First-principles data

Formula, Case, Functional, Remark, "Incremental reaction energy per added molecule (4.28 → 5.00 nm⁻², negative if exothermic) [eV]"
pristine Pt(111), "ordered monolayer of the phosphonic acid C4H11O3P (R-PO(OH)2 → RPO3H* + ½ H2, R = butyl)", r²SCAN+rVV10 on rev-vdW-DF2 geometries, "not checked against measurements; a small difference, which magnifies errors; at one density or more, includes a rearrangement of the surface", -1.6